With DD-PBE0 on HSE06 geometries, we obtain for the V_{Ge}–Bi_{Ge} center in diamond-cubic germanium (at the measured lattice, charge 0, spin 1/2, about Cs symmetry, nucleus: Ge with 3 Ge at 2.47 to 2.50 Å, with the most spin, mean of 2 alike) (remark: probably depends on the cell's size; sensitive to the k-mesh; rough, as it's sensitive to the k-mesh; the isotropic part lacks core polarization) an isotropic component of the germanium-73 hyperfine tensor of -80.0 MHz and a b(⁷³Ge) (hyperfine tensor with A∥ = a + 2b) of -6.45 MHz.